1. MoNbCN in P3m1, #156, (0001) in-plane biaxial strain of +1.2%: r2SCAN meta-GGA density of states within about 0.2 eV of the Fermi energy 0.335 states/eV per atom